## NiIrS4 (P21/c)
DFT (r2SCAN) results
maximum spin moment within an atomic sphere: 1.26 Bohr magnetons
energy of the most stable non-altermagnetic spin configuration with respect to the most stable altermagnetic one: -47 meV per magnetic atom

## cesium lead manganese bromide Cs<sub>3</sub>PbMn<sub>2</sub>Br<sub>9</sub> (No. 164)
r²SCAN+U+rVV10 results
maximum spin moment within an atomic sphere: 4.52 Bohr magnetons

## scandium iron nickel carbide Sc<sub>2</sub>FeNiC (No. 123)
DFT (r2SCAN) results
maximum spin moment within an atomic sphere: 1.75 Bohr magnetons

## cesium yttrium manganese telluride CsYMnTe<sub>3</sub> (No. 63)
r²SCAN+rVV10 results
maximum spin moment within an atomic sphere: 4.26 Bohr magnetons

## ScCoSn (P-62m)
DFT (r2SCAN) results
maximum spin moment within an atomic sphere: 1.22 Bohr magnetons

## Sr2IrO5 (Pnma)
DFT (r2SCAN) results
maximum spin moment within an atomic sphere: 1.03 Bohr magnetons
energy of the most stable non-altermagnetic spin configuration with respect to the most stable altermagnetic one: -48 meV per magnetic atom

## Co<sub>2</sub>As<sub>2</sub>O<sub>7</sub> (cobalt pyroarsenate) (No. 2)
r²SCAN+U results
maximum spin moment within an atomic sphere: 2.63 Bohr magnetons

## Y<sub>7</sub>Zn<sub>3</sub> intermetallic (No. 38)
DFT (r2SCAN) results
maximum spin moment within an atomic sphere: 0.21 Bohr magnetons

## lithium chromium niobium oxide Li<sub>2</sub>Cr<sub>3</sub>NbO<sub>8</sub> (No. 186)
r²SCAN+U results
maximum spin moment within an atomic sphere: 2.40 Bohr magnetons
energy of the most stable non-altermagnetic spin configuration with respect to the most stable altermagnetic one: -1.9 meV per magnetic atom

## ZnMn10N8 (C2/m)
DFT (r2SCAN) results
maximum spin moment within an atomic sphere: 3.32 Bohr magnetons

## MnPaNSe2 (P4/nmm)
DFT (r2SCAN) results
maximum spin moment within an atomic sphere: 4.35 Bohr magnetons

## calcium iron boride Ca<sub>2</sub>FeB<sub>10</sub> (No. 55)
DFT (r2SCAN) results
maximum spin moment within an atomic sphere: 1.92 Bohr magnetons
energy of the most stable non-altermagnetic spin configuration with respect to the most stable altermagnetic one: -23 meV per magnetic atom

## CaLaFeVO<sub>6</sub> (No. 1)
r²SCAN+U results
maximum spin moment within an atomic sphere: 3.93 Bohr magnetons

## FeGe<sub>2</sub> (iron digermanide) (No. 140)
DFT (r2SCAN) results
maximum spin moment within an atomic sphere: 2.08 Bohr magnetons
expt.: ordered moment 1 μB (for Fe, 4.2 K, approximate)

## sodium chromium hydride Na<sub>3</sub>CrH<sub>7</sub> (No. 8)
DFT (r2SCAN) results
maximum spin moment within an atomic sphere: 1.46 Bohr magnetons

## CoMoSeO6 (P21212)
r²SCAN+U+rVV10 results
maximum spin moment within an atomic sphere: 2.61 Bohr magnetons
average spin splitting in the highest 1 eV of occupied states: 0.024 eV
mean spin-splitting energy over the first 1 eV of the unoccupied bands: 0.034 eV
energy of the most stable non-altermagnetic spin configuration with respect to the most stable altermagnetic one: 0.0 meV per magnetic atom